clean rhodium (111) surface, ordered monolayer of the carboxylic acid C12H25NO2 (R-COOH → RCOO* + ½ H2, R = 11-aminoundecyl), 5.36 molecules/nm², 1 per cell by optB88-vdW on rev-vdW-DF2 geometries (remark: this kind of calculation missed its lab check; such changes were mostly too negative; noisy by about 0.05 eV) => work function shift relative to the uncoated surface -2.10 eV
amorphous mixed oxide of indium, gallium and zinc in the atomic proportions 4:1:1, In atom (with a share of the trapped electrons; neighbours O at 2.13, 2.15 and 2.23 Å; nearest metal In at 2.89 Å; 2.62 Å from the defect) at interstitial H (charge -1; as a hydroxyl; nearest metals In at 2.6 Å, In at 2.7 Å, In at 2.7 Å, In at 2.7 Å and In at 2.7 Å) by r²SCAN (remark: a learned potential made the glass; the structure isn't a minimum in HSE06; it may ionize in a larger cell; metals trap two of the electrons, and in HSE06 such forms are almost never as stable as charge +1) => excess s-electron population in the atomic sphere over that of the same atom in the absence of the defect 0.18
α-Ga2O3 (R-3c) with Hf on 3.12% of the Ga sites (1.3×10²¹ cm⁻³), periodic array of neutral dopants, at the undoped r2SCAN lattice, no spin-orbit coupling by TASK on r2SCAN geometries (remark: not checked against measurements) => number of delocalised electrons contributed per dopant 1
aqueous cleavage of the Si-Si bond of SiF3-SiF3 (a cluster model of silicon) by F⁻, with 3 extra explicit water molecules and 1 M etchant, via an associative route by ωB97M-V/C-PCM//B3LYP-D4 (remark: this method missed its lab check; in ωB97M-V/SMD it lies below a neighboring minimum, so is no barrier from that side) => G_rel of the 4th TS (H transfer, 25 °C, zero at separated reactants) -59.6 kJ/mol, Gibbs energy of the fifth transition state relative to the separated reactants (Si-O forms and 2 H transfers, 25 °C) -58.0 kJ/mol
α-cristobalite SiO2(101) with 4.9 single silanols per nm², band of the O-H stretch of weakly hydrogen-bonded OH bonded to Hf (one mode per cell) at the reacting site before the step O-Hf(C5H5)(OH)2* + H2O → O-Hf(OH)3* + CpH (earlier: HfCp(NMe2)3 binds at O-H and loses NMe2 as HNMe2, then H2O replaces the grafted group's NMe2 with OH, releasing HNMe2 (twice)), 1.6 nm² cell by r2SCAN+rVV10 (remark: not checked against measurements) => infrared intensity per cell for polarization perpendicular to the surface 34 km/mol
InGaZnO4 (amorphous, quench rate = 3 K/ps), Zn atom (bonded to 5 O; 3.30 Å from the defect) at interstitial H (charge -1; as a hydroxyl; nearest metals Ga at 2.4 Å, Ga at 2.4 Å, Zn at 2.6 Å, Ga at 3.2 Å and Ga at 3.3 Å) by LAK on r2SCAN geometries (remark: such values missed their lab check; a learned potential made the glass; it may ionize in a larger cell; metals trap two of the electrons, and in HSE06 such forms are almost never as stable as charge +1) => ⁶⁷Zn NQCC (C_Q) 13.7 MHz
monoclinic HfO2, La substitutional on Hf paired with an Y substitutional on Hf, charge -1, spin 1/2, about C1 symmetry, nucleus: Hf with 7 O at 2.04 to 2.22 Å, 3.0 Å from the atom with the most spin by DD-PBE0 on HSE06 geometries (remark: this charge is never the stable one; the isotropic part lacks core polarization) => Hf-177 isotropic HFCC -6.48 MHz, ¹⁷⁷Hf anisotropic hyperfine parameter b (A∥ = a + 2b) -0.34 MHz
amorphous In-Ga-Zn oxide (In:Ga:Zn = 1:3:6), Zn atom (bonded to 5 O; 2.85 Å from the defect) at interstitial H (charge +1; as a hydroxyl; nearest metals Ga at 2.2 Å, Zn at 2.3 Å, Zn at 2.3 Å, Zn at 2.7 Å and Zn at 2.8 Å) by r²SCAN (remark: not checked against measurements; a learned potential made the glass; includes a lasting rearrangement of the glass; without the cell's charged background, about 0.2 eV higher per unit of positive charge; with the core hole its sign may differ) => Zn 1s XPS binding energy shift (initial-state approximation) referenced to the mean of all Zn sites in the defect-free film 0.46 eV, Zn 1s BE shift (initial state only, same atom, defective minus pristine) 0.19 eV
hydroxylated hexagonal La2O3(0001), with 10.0 OH per nm², band of the O-H stretch of hydrogen-bonded OH bonded to two La (one mode per cell) at the reacting site before the step O-H* + MoO2Cl2 → O-MoO2Cl* + HCl, 1.2 nm² cell by rev-vdW-DF2 (remark: such values missed their lab check in r2SCAN+rVV10; one of several forms of this termination) => harm. freq. 3532 cm^-1
TiAlN2 [I41/amd], Nb on Al's site, an ordered alloy by RPBE on r2SCAN geometries (remark: not checked against measurements) => solution energy of Nb relative to bulk Nb and bulk Al -0.31 eV
Si dangling bond (backed by two Si and one Ge) with added H near the interface of nitrided SiO2 on Si0.75Ge0.25(110) strained to Si, at a depth of 1.0 Å in the Si0.75Ge0.25 from interface 2 by HSE (remark: one site in one model; a lower structure may be missing; this method missed its lab check) => E_bind of H (isolated-atom reference, positive = stable against loss of the atom), same charge 0 with and without the atom 3.43 eV, binding energy (BE) relative to gas-phase atomic H (E_F − E_VBM = 0 in Si0.75Ge0.25, positive means bound) 3.43 eV, binding energy with respect to free atomic hydrogen for a mid-gap Fermi level in Si0.75Ge0.25 (positive means favourable) 3.43 eV, H binding energy E_b (free-atom reference, positive if bound, E_F at the Si0.75Ge0.25 CBM) 3.18 eV
alpha-Al2O3 [R-3c], C on O's site next to Mg on Al's site, charge 0, spin 1/2, about C1 symmetry, nucleus: Al with 5 O at 1.85 to 1.98 Å and 1 C at 2.05 Å, 2.05 Å from the atom with the most spin by HSE (remark: the isotropic part lacks core polarization) => ²⁷Al isotropic hyperfine coupling constant 48.7 MHz, axial part b of the aluminum-27 hyperfine interaction (A∥ = A_iso + 2b) 7.32 MHz
wurtzite AlN [P63mc], B on Al's site next to Ga on Al's site, charge +1, spin 1/2, about C1 symmetry, nucleus: Al with 4 N at 1.86 to 1.88 Å, 1.88 Å from the atom with the most spin, the higher in isotropic coupling's size of 2 such by HSE (remark: the isotropic part lacks core polarization) => smallest-magnitude principal component of A(²⁷Al) -25.7 MHz, aluminum-27 A-tensor principal value ranked second by magnitude -29.1 MHz, principal ²⁷Al hyperfine coupling of largest magnitude -29.8 MHz
Ga DB (N_3 back-bonds) with added F, SiO2 on polar GaN, near-interface, 0.6 Å into the GaN from its (0001) gallium-face interface with SiO2 (interface 1) by HSE (remark: one site in one model; the site was built around H, so may be tight; a lower structure may be missing; not checked against measurements) => E_b,F (positive if bound) w.r.t. interstitial F 4.9 Å into GaN at E_F = E_V(GaN) 3.66 eV
Bi in bcc Mo at the Σ = 3 symmetric tilt boundary, GB plane (111), rotation axis [1-10], areal solute density 1/0.69 nm⁻² by GGA-PBEsol (remark: the same calculation in r2SCAN missed its lab check) => minimum segregation energy over all sites, relative to a substitutional site in bulk Mo (negative if bound) -1.58 eV
(0001)-oriented β-Si3N4 with surface concentrations of 6.0 × 10¹⁴ NH2/cm² and 6.0 × 10¹⁴ NH/cm², Hf atom (in a molecule with no bond to the surface; bonded to 4 N) of intact adsorbed Hf(NMe2)4, 0.67 nm⁻² coverage by r2SCAN ΔSCF on r2SCAN+rVV10 geometries (remark: not checked against measurements; less sure for a transition metal in a compound) => BE(Hf 4f7/2) − BE(Hf 4f7/2, Hf bonded to 4 N in gaseous Hf(NMe2)4) -0.59 eV, Hf 4f7/2 initial-state shift vs. Hf bonded to 4 N in gas-phase Hf(NMe2)4 0.14 eV, final-state part of the Hf 4f7/2 CLS vs. Hf bonded to 4 N in gas-phase TDMAH -0.73 eV
amorphous mixed oxide of indium, gallium and zinc in the atomic proportions 2:1:2, In atom (with a share of the trapped electrons; neighbours O at 2.08, 2.15, 2.32, 2.33 and 2.47 Å; nearest metal In at 3.04 Å; 1.84 Å from the defect) at an O vacancy with one H 2.3 Å away (charge -1; as H on metal; the missing O was bonded to 2 In and 1 Zn; the metals nearest to the vacant site are In at 1.6 Å, In at 1.8 Å, Zn at 2.3 Å, Zn at 2.8 Å and Zn at 3.3 Å) by HSE06 on r2SCAN geometries (remark: such values missed their lab check, which had only other elements; a learned potential made the glass; metals trap two of the electrons, and in HSE06 such forms are almost never as stable as charge +1) => nuclear quadrupole interaction constant C_Q(¹¹⁵In) -302 MHz, EFG tensor asymmetry 0.48
wet-etch reaction in which aqueous NH2O⁻ breaks the Si-Si bond of silicon modeled as a SiH(OH)2-SiH3 cluster, with 3 extra explicit water molecules and 1 M etchant, via an associative route by r2SCAN-D4/SMD//B3LYP-D4 (remark: this method missed its lab check) => ΔG_PC relative to isolated reactants (T = 25 °C) -118.7 kJ/mol
Co atom occupying the B lattice site of a freestanding h-BN single layer by r2SCAN+rVV10 (remark: the conduction band edge is a weakly bound state; such values missed their lab check) => charge-state transition level (+1/0) under the CBM 5.62 eV, charge-state transition level (0/−1) under the CBM 1.99 eV
amorphous In-Ga-Zn oxide (In:Ga:Zn = 3:2:1), O atom (bonded to 1 In, 2 Ga and 1 Zn; to 2 In, 1 Ga and 1 Zn without the defect; 2.89 Å from the defect) at an O vacancy with one H 6.8 Å away (charge +1; as H on metal; the missing O was bonded to 2 In, 1 Ga and 1 Zn; the metals nearest to the vacant site are Zn at 1.9 Å, In at 1.9 Å, Ga at 2.3 Å, In at 2.5 Å and In at 3.4 Å) by LAK on r2SCAN geometries (remark: such values missed their lab check; a learned potential made the glass; includes a lasting rearrangement of the glass) => ¹⁷O QCC (C_Q) 3.83 MHz
TiN [No. 225], (100) cleavage through a layer of substitutional O on N sites, O at 2.79 atoms per nm² = 1 per 4 primitive cells of the plane, no net charge, fracture between atomic planes spaced 2.12 Å, Ti+N-terminated on both sides by r²SCAN => traction at a rigid opening displacement of 2.2 Å 2.44 GPa
interstitial F at the Σ9 (221)[1-10] symmetric tilt grain boundary in fluorite CoSi2, 0.79 solute atoms per nm² by GGA-PBEsol (remark: not checked against measurements) => segregation energy relative to the equivalent site in bulk CoSi2 (negative if bound), most stable site -0.57 eV
isolated Cr(ads) at step B (triangular microfacet) of Ir(111) by transition-state theory on RPBE with r2SCAN+rVV10's prefactor (remark: the same calculation in r2SCAN+rVV10 missed its lab check on barriers) => step-edge diffusion hop rate per path along the lower side of the step at 25 °C 3.9e+06 s⁻¹, step-edge diffusion hop rate per path along the lower side of the step at 100 °C 5.4e+07 s⁻¹, step-edge diffusion hop rate per path along the lower side of the step at 250 °C 1.1e+09 s⁻¹, step-edge diffusion hop rate per path along the lower side of the step at 400 °C 5.6e+09 s⁻¹
the reaction SiH3N(CH3)2* → SiH2N(CH3)2* + H* on Si-terminated PtSi(011) (axes b < a < c) precovered with 5.1 F per nm², 1.58 nm² cell by r2SCAN+rVV10//rev-vdW-DF2 (remark: the same calculation in rev-vdW-DF2 missed its lab check on clean surfaces' barriers; the surface itself rearranges; the layer rearranges into a higher form than its reference, and a lower one may exist; DFT didn't follow the whole path) => E_TS − E_IS, with the adsorbed reactant as initial state 0.43 eV, coverage-induced shift of the transition-state energy from its clean-surface value, both relative to the gas phase 0.93 eV
RuAl(110)-supported Nb_5 cluster (bare support), lowest-energy 3D or upright configuration by GGA-PBEsol => minimum Nb–Nb distance within the cluster 2.62 Å, shortest distance to a surface Ru atom 2.48 Å, q_B(cluster) 1.11 e, cluster-projected net spin moment, Hirshfeld scheme 0.0 Bohr magnetons, energy to detach the cluster from the support with its shape held frozen (positive if bound) 17.18 eV
As monovacancy near the interface of Al2O3-capped, Ga-terminated GaAs(001), 1.7 Å into the GaAs from interface 1, the upper cation-terminated (001) face of GaAs against Al2O3, site bonded to 4 Ga by HISS (remark: one site in one model; a metastable level in HSE06; the defect moves or rebonds away from this site; includes a wider rearrangement of the stack; a lower state of another sort isn't counted; not converged with the cell's size; the same calculation in HSE06 missed its lab check) => defect transition level (+1/0) above E_V of GaAs 1.10 eV
shorted thin-film capacitor of wurtzite-structured ZnO(0001) with Zr-terminated ZrN(111) as top and bottom electrodes, 8 cation planes thick, rock-salt ZrN strained to fit the film, single domain, at the interface that the polarization points toward by r2SCAN+rVV10 (remark: not checked against measurements; an interface reacted; the film reconstructed here) => O(film)–Zr(electrode) contacts per unit interface area 33.3 per nm², minimum d(O–Zr) across the interface (film O, electrode Zr) 2.19 Å, average O(film)–Zr(electrode) bond length 2.19 Å
gaseous AuMe3(PMe3), name: trimethyl(trimethylphosphine)gold by G0W0@ωB97X-D3(BJ)//ωB97X-D3(BJ) (remark: not checked against measurements) => BE of occupied level 19 (levels counted from the highest, degeneracies grouped) 23.1 eV, BE of occupied level 20 (levels counted from the highest, degeneracies grouped) 25.1 eV
gaseous MoHF2, name: difluorohydridomolybdenum by binary-encounter-Bethe (BEB) theory on G0W0 levels//ωB97X-D3(BJ) (remark: not checked against measurements) => Maxwellian electron-impact ionization rate coefficient at T_e = 2 eV 1.8e-16 m³/s, Maxwellian electron-impact ionization rate coefficient at T_e = 3 eV 1.5e-15 m³/s, Maxwellian electron-impact ionization rate coefficient at T_e = 5 eV 9.4e-15 m³/s, Maxwellian electron-impact ionization rate coefficient at T_e = 10 eV 5e-14 m³/s
Ru(0001) with one fcc-bound H atom per top-layer Ru atom, C atom (in a molecule with no bond to the surface; bonded to 2 H and 2 C; one of 2 alike) of intact adsorbed Ru(EtCp)2, 0.99 nm⁻² coverage by PBEsol ΔSCF on r2SCAN+rVV10 geometries (remark: its lab check passed, but had no case like this) => E_B(C 1s) (E_F = 0, calibrated to one experimental line) 284.46 eV
the reaction Al(dmap)(CH3)2* → Al(CH3)2* + dmap* on Ni(111), dmap: 1-dimethylamino-2-propoxide by rev-vdW-DF2 (remark: this method missed its lab check; a pose with a barely broken bond is lower; only an estimate, as no saddle converged; further bonds break past the saddle) => E_TS − E_IS, with the adsorbed reactant as initial state 1.09 eV
Si-Si cleavage reaction between F⁻(aq) and the SiF3-SiH2F cluster model of silicon, with 3 extra explicit water molecules and 1 M etchant, via an associative route by PBE0-D3(BJ)/SMD//B3LYP-D4 (remark: this method missed its lab check; rough, as its top isn't a saddle) => maximum Gibbs energy rise from the reactants or any minimum to a later transition state at 25 °C 79.2 kJ/mol, log10 k (Eyring, per bond, k in s⁻¹, 25 °C, 1 M etchant) -1.1